First-principles data

crystal	case	theory	remark	⁵⁵Mn Fermi contact parameter [MHz]	dipolar part T of the ⁵⁵Mn hyperfine interaction (A∥ = a_iso + 2T) [MHz]
hexagonal GaN	defect pair of Ga-site Mn and Ga-site B, charge +1, spin 3/2, about C1 symmetry, nucleus: Mn with 4 N at 1.87 to 1.94 Å, part of the defect and with the most spin	r2SCAN on HSE06 geometries	transition-metal guests' couplings missed their lab check; the orbital term is left out, and may be large	-62.5	-22.1